DFT results

## InGaAl2N4 (space group Pm), Hg-on-Ga substitution, 1 out of 4
PBEsol results
lattice parameter a: 5.285 Å
b: 3.239 Å
cell parameter along the c axis: 5.666 Å
mean dopant–neighbour distance over the 4 closest atoms: 2.264 Å
relative change in volume per atom: 2.443 %

## Fe3GaO6 (space group R3), Cd substituting for Ga, 1 in 4
PBE results
lattice parameter a: 5.083 Å
cell parameter along the c axis: 13.86 Å
mean dopant–neighbour distance over the 6 closest atoms: 2.274 Å
relative change in volume per atom: 1.690 %

## MgHgTe2 (space group R3m)
r2SCAN results
lattice parameter a: 4.624 Å
cell parameter along the c axis: 22.43 Å

## Bi2Sb2S3Se3 (space group Cm), As-on-Se substitution (site 1 of 3), 1 out of 9
PBE+D3(BJ) results
lattice parameter a: 6.940 Å
b: 4.018 Å
cell parameter along the c axis: 18.47 Å
mean dopant–neighbour distance over the 6 closest atoms: 2.935 Å
relative change in volume per atom: -1.220 %

## 4H-SiC, Bi-on-Si substitution (site 2 of 2), 1 out of 16
r2SCAN results
lattice parameter a: 3.122 Å
cell parameter along the c axis: 10.23 Å
mean dopant–neighbour distance over the 4 closest atoms: 2.167 Å
relative change in volume per atom: 4.522 %

## InLiO (space group Cmmm), Pb substituting for In, under -0.8% of biaxial strain in the (110) plane (on the ordered crystal's own axes), 1 in 8
LDA results
lattice parameter a: 4.112 Å
b: 4.243 Å
cell parameter along the c axis: 4.388 Å
mean dopant–neighbour distance over the 2 closest atoms: 2.289 Å
relative change in volume per atom: 1.141 %

## Sn2Si3Ge5 (space group I-4m2)
PBEsol results
lattice parameter a: 4.075 Å
cell parameter along the c axis: 28.97 Å

## Cu6Ir3Pt (space group P-6m2), Pb-on-Pt substitution, 14.3% Pb doping
PBEsol results
lattice parameter a: 2.649 Å
cell parameter along the c axis: 21.33 Å
mean dopant–neighbour distance over the 12 closest atoms: 2.792 Å
relative change in volume per atom: 0.820 %

## W4SSe7 (space group Pm), I-on-Se substitution (site 2 of 7), 1 out of 14
r2SCAN+D3(BJ) results
lattice parameter a: 5.691 Å
b: 3.287 Å
cell parameter along the c axis: 13.13 Å
mean dopant–neighbour distance over the 3 closest atoms: 2.789 Å
relative change in volume per atom: 1.309 %

## Pb3Sn2S5 (space group C2/m)
PBE results
lattice parameter a: 13.97 Å
b: 4.206 Å
cell parameter along the c axis: 10.32 Å

## Mg2CdZnS2O2 (space group Pm), N-on-O substitution (next to 2 Mg), 12.5% N doping
r2SCAN results
lattice parameter a: 5.929 Å
b: 3.719 Å
cell parameter along the c axis: 6.230 Å
mean dopant–neighbour distance over the 2 closest atoms: 2.050 Å
relative change in volume per atom: 0.545 %

## CdHg5Te6 (space group P1)
PBEsol results
lattice parameter a: 4.526 Å
b: 7.794 Å
cell parameter along the c axis: 11.08 Å
density ρ: 8.682 g/cm3
avg. NN distance r_NN: 2.743 Å
average distance from Cd to its 4 nearest neighbors: 2.865 Å

## Sb2SSeI2 (space group Pmc21)
PBE+D3(BJ) results
lattice parameter a: 4.083 Å
b: 10.27 Å
cell parameter along the c axis: 8.540 Å

## Zn2Al5 (space group C2/m)
PBE results
lattice parameter a: 9.437 Å
b: 2.883 Å
cell parameter along the c axis: 8.369 Å
density ρ: 3.895 g/cm3
avg. NN distance r_NN: 2.808 Å
cell angle beta (conventional cell): 95.67 °

## CoNiSi2 (space group Pmc21)
PBEsol results
lattice parameter a: 3.106 Å
b: 5.751 Å
cell parameter along the c axis: 5.191 Å
density ρ: 6.224 g/cm3
avg. NN distance r_NN: 2.256 Å
smallest interatomic separation: 2.241 Å

## TaC (space group P63mc), Ga substituting for Ta (site 2 of 2), 1 in 16
PBE results
lattice parameter a: 3.441 Å
cell parameter along the c axis: 10.95 Å
mean dopant–neighbour distance over the 4 closest atoms: 2.072 Å
relative change in volume per atom: -0.345 %

## HfZrH4 (space group C2/m)
PBE results
lattice parameter a: 5.583 Å
b: 3.513 Å
cell parameter along the c axis: 5.598 Å
density ρ: 8.472 g/cm3
avg. NN distance r_NN: 2.052 Å
cell angle beta (conventional cell): 102.2 °

## PbSnSb2 (space group R3m)
LDA results
lattice parameter a: 4.106 Å
cell parameter along the c axis: 23.80 Å
density ρ: 8.166 g/cm3
avg. NN distance r_NN: 3.058 Å
smallest interatomic separation: 3.034 Å

## Cr3Si-type Nb3Al
r2SCAN results
lattice parameter a: 5.179 Å
density ρ: 7.309 g/cm3
avg. NN distance r_NN: 2.666 Å
average distance from Al to its 12 nearest neighbors: 2.895 Å
experimental value: a = 5.187 Å (A15, pressed powder fired in helium), density 7.3 g/cm³ (A15)

## GaAl4As4Sb (space group Cm), Ge-on-As substitution (site 4 of 4), 1 out of 12
PBE results
lattice parameter a: 7.138 Å
b: 4.128 Å
cell parameter along the c axis: 17.09 Å
mean dopant–neighbour distance over the 4 closest atoms: 2.470 Å
relative change in volume per atom: 0.086 %

## R8 Si
PBE results
lattice parameter a: 9.454 Å
cell parameter along the c axis: 5.669 Å

## HfTi3O8 (space group Pm)
PBEsol results
lattice parameter a: 6.034 Å
b: 3.789 Å
cell parameter along the c axis: 9.143 Å

## nevskite (BiSe) (space group P-3m1), Sb substituting for Bi (site 1 of 3), 1 in 18
rev-vdW-DF2 results
lattice parameter a: 4.238 Å
cell parameter along the c axis: 23.00 Å
mean dopant–neighbour distance over the 3 closest atoms: 2.966 Å
relative change in volume per atom: -0.248 %

## Mo, (001) surface slab, thickness t ≈ 8 Å
PBE results
lattice parameter a: 3.158 Å
avg. NN distance r_NN: 2.659 Å
thickness t measured between outermost atomic centres: 6.021 Å

## Sb4Ga2Se6Te3 (space group Cm)
PBE+D3(BJ) results
lattice parameter a: 19.04 Å
b: 4.008 Å
cell parameter along the c axis: 13.19 Å
density ρ: 6.280 g/cm3
avg. NN distance r_NN: 2.769 Å
cell angle beta (conventional cell): 128.8 °

## CaI2 (space group Pnnm)
r2SCAN results
lattice parameter a: 7.146 Å
b: 7.600 Å
cell parameter along the c axis: 4.628 Å
density ρ: 3.883 g/cm3
avg. NN distance r_NN: 3.134 Å
smallest interatomic separation: 3.134 Å
experimental value: CaI2 (P-3m1): density 3.96 g/cm³ (288 to 298 K)

## LaLiOS (space group P4/nmm)
PBE results
lattice parameter a: 4.021 Å
cell parameter along the c axis: 8.775 Å

## MoSSe (space group P-3m1)
PBE+D3(BJ) results
lattice parameter a: 3.219 Å
cell parameter along the c axis: 12.46 Å
density ρ: 6.149 g/cm3
avg. NN distance r_NN: 2.445 Å
mean interlayer distance: 6.228 Å

## AuSb2 (space group Pa-3), Zn-on-Au substitution, 12.5% Zn doping
r2SCAN results
lattice parameter a: 6.724 Å
mean dopant–neighbour distance over the 6 closest atoms: 2.787 Å
relative change in volume per atom: -0.403 %

## MgCu2-type CaAl2, Zr-on-Ca substitution, 25% Zr doping
r2SCAN results
lattice parameter a: 7.833 Å
mean dopant–neighbour distance over the 16 closest atoms: 3.243 Å
relative change in volume per atom: -5.443 %

## InGa3Se2S2 (space group P3m1), Pb-on-Ga substitution (next to 1 Ga and 3 Se), 1 out of 12
PBE+D3(BJ) results
lattice parameter a: 3.794 Å
cell parameter along the c axis: 15.86 Å
mean dopant–neighbour distance over the 4 closest atoms: 2.751 Å
relative change in volume per atom: 2.718 %

## Be2TaVB2 (space group P-6m2), Mo-on-vanadium substitution, 1 out of 4
PBEsol results
lattice parameter a: 3.208 Å
cell parameter along the c axis: 6.202 Å
mean dopant–neighbour distance over the 12 closest atoms: 2.378 Å
relative change in volume per atom: 1.100 %